HfSc2B6 [P6/mmm, No. 191]
functional: DFT-r2SCAN
volume: 10.0 Å³ per atom

HgAl3BiSb2Te [Pmm2]
functional: r2SCANh
volume: 31.5 Å³ per atom

CdAu6La2 [Fmmm, No. 69], without spin polarization
functional: DFT-r2SCAN
volume: 22.0 Å³ per atom

Ag2B4O7 [I41cd, No. 110]
functional: DFT-HSE06
volume: 10.8 Å³ per atom